Calculated properties

* a-Ti–Ba–O (27.3 at.% Ti, 9.1 at.% Ba and 63.6 at.% O): r²SCAN with HSE06's shift (remark: a learned potential made the glass) theoretical Tauc optical gap 4.38 eV, n(633 nm) 2.174
* amorphous Ge34Sb19Te47: r²SCAN with HSE06's shift (remark: a learned potential made the glass; this method failed a lab check: Tauc gap, between like materials) theoretical Tauc optical gap 0.413 eV
* a-GeSbSe (atomic ratio Ge:Sb:Se = 47:13:40): r²SCAN with HSE06's shift (remark: a learned potential made the glass; this method failed a lab check: Tauc gap, between like materials) theoretical Tauc optical gap 0.604 eV
* amorphous La63Nb37 oxide: r²SCAN with HSE06's shift (remark: a learned potential made the glass) theoretical Tauc optical gap 4.75 eV, n(633 nm) 2.091
* a-GeSeS (atomic ratio Ge:Se:S = 50:36:14): r²SCAN with HSE06's shift (remark: a learned potential made the glass; this method failed a lab check: Tauc gap, between like materials) theoretical Tauc optical gap 0.823 eV
* a-Si–Sr–Ca–O–N (22 at.% Si, 10.2 at.% Sr, 8.5 at.% Ca, 52.8 at.% O and 6.5 at.% N): r²SCAN with HSE06's shift (remark: a learned potential made the glass) theoretical Tauc optical gap 5.61 eV, n(633 nm) 1.689
* a-Zn–Ge–W–Si–O (18.5 at.% Zn, 8.1 at.% Ge, 7.4 at.% W, 3 at.% Si and 63 at.% O): r²SCAN with HSE06's shift (remark: a learned potential made the glass) theoretical Tauc optical gap 4.13 eV, n(633 nm) 1.862
* a-Nb–Bi–Si–O (18.6 at.% Nb, 10.9 at.% Bi, 2.6 at.% Si and 67.9 at.% O): r²SCAN with HSE06's shift (remark: a learned potential made the glass) theoretical Tauc optical gap 3.96 eV, n(633 nm) 2.181
* a-La–Nb–Ta–O (16.7 at.% La, 12.3 at.% Nb, 4.3 at.% Ta and 66.7 at.% O): r²SCAN with HSE06's shift (remark: a learned potential made the glass) theoretical Tauc optical gap 4.78 eV, n(633 nm) 2.096
* a-Ti–Bi–W–Zr–O (21.4 at.% Ti, 8.5 at.% Bi, 2.4 at.% W, 1.7 at.% Zr and 66 at.% O): r²SCAN with HSE06's shift (remark: a learned potential made the glass) theoretical Tauc optical gap 3.83 eV, n(633 nm) 2.367
* a-Al–Si–O–N (30.2 at.% Al, 12.9 at.% Si, 28.4 at.% O and 28.4 at.% N): r²SCAN with HSE06's shift (remark: a learned potential made the glass) theoretical Tauc optical gap 4.64 eV, n(633 nm) 1.863
* a-Ta–Bi–Nb–O (15.5 at.% Ta, 8.4 at.% Bi, 7.1 at.% Nb and 69 at.% O): r²SCAN with HSE06's shift (remark: a learned potential made the glass) theoretical Tauc optical gap 4.15 eV, n(633 nm) 2.196
* a-SnGeTe (atomic ratio Sn:Ge:Te = 9:11:80): r²SCAN with HSE06's shift (remark: a learned potential made the glass; this method failed a lab check: Tauc gap, between like materials) theoretical Tauc optical gap 0.303 eV
* a-Si–B–Al–O (18.2 at.% Si, 15.6 at.% B, 2.5 at.% Al and 63.6 at.% O): r²SCAN with HSE06's shift (remark: a learned potential made the glass) theoretical Tauc optical gap 7.91 eV, n(633 nm) 1.451
* a-Zr–Ge–O (21.3 at.% Zr, 12 at.% Ge and 66.7 at.% O): r²SCAN with HSE06's shift (remark: a learned potential made the glass) theoretical Tauc optical gap 5.32 eV, n(633 nm) 2.015
* a-GeTeSe (atomic ratio Ge:Te:Se = 31:57:12): r²SCAN with HSE06's shift (remark: a learned potential made the glass; this method failed a lab check: Tauc gap, between like materials) theoretical Tauc optical gap 0.693 eV
* a-GeSbTeS (atomic ratio Ge:Sb:Te:S = 25:20:16:39): r²SCAN with HSE06's shift (remark: a learned potential made the glass; this method failed a lab check: Tauc gap, between like materials) theoretical Tauc optical gap 0.821 eV
* amorphous Ge30Te50S20: r²SCAN with HSE06's shift (remark: a learned potential made the glass; this method failed a lab check: Tauc gap, between like materials) theoretical Tauc optical gap 0.788 eV
* a-GeTeSe (atomic ratio Ge:Te:Se = 40:36:24): r²SCAN with HSE06's shift (remark: a learned potential made the glass; this method failed a lab check: Tauc gap, between like materials) theoretical Tauc optical gap 0.534 eV
* a-Si–B–Al–O (20.8 at.% Si, 12.2 at.% B, 2.9 at.% Al and 64.2 at.% O): r²SCAN with HSE06's shift (remark: a learned potential made the glass) theoretical Tauc optical gap 7.88 eV, n(633 nm) 1.487
* a-Si–Al–O–N (28.2 at.% Si, 12.1 at.% Al, 29.8 at.% O and 29.8 at.% N): r²SCAN with HSE06's shift (remark: a learned potential made the glass) theoretical Tauc optical gap 5.11 eV, n(633 nm) 1.809
* amorphous Sb26Ge18S47Te9: r²SCAN with HSE06's shift (remark: a learned potential made the glass; this method failed a lab check: Tauc gap, between like materials) theoretical Tauc optical gap 1.15 eV
* amorphous Hf51Al34Ti15 oxide: r²SCAN with HSE06's shift (remark: a learned potential made the glass) theoretical Tauc optical gap 4.34 eV, n(633 nm) 2.024
* a-Ga–Ge–Si–O (19 at.% Ga, 10.2 at.% Ge, 7.3 at.% Si and 63.5 at.% O): r²SCAN with HSE06's shift (remark: a learned potential made the glass) theoretical Tauc optical gap 3.98 eV, n(633 nm) 1.727